r²SCAN+rVV10 run on carbon ditelluride (CTe2) in Pa-3, P = 2 GPa finished: enthalpy difference with respect to the P42/mnm structure = -15.27 meV atom⁻¹
HSE06+D3 run on carbon diselenide (CSe2) in Pbcn, P = 3 GPa finished: enthalpy difference with respect to the P42/mnm structure = -18.32 meV atom⁻¹
r²SCAN run on carbon disulphide (CS2) in Pbcn, P = 2 GPa (remark: doubtful: it includes the strain energy of another functional's geometry) finished: enthalpy difference with respect to the P42/mnm structure = -10.02 meV atom⁻¹